{"compound": "Zr3Bi2P", "space_group": "Cmcm", "method": "PET-OMAD-S (machine-learned potential)", "shear modulus (VRH average) [GPa]": 57.94, "VRH-averaged elastic modulus E [GPa]": 147.0, "VRH Poisson's ratio": 0.268, "aggregate compressional wave velocity VP [km s⁻¹]": 4.479, "speed of sound (shear waves, polycrystal) [km s⁻¹]": 2.520, "elastic Debye temperature θD [K]": 298.3}